Calculated properties

AuSbTe2 (R-3m) / RPBE+D3 (remark: doubtful) / average electron speed at the Fermi level 8.941 10⁵ m/s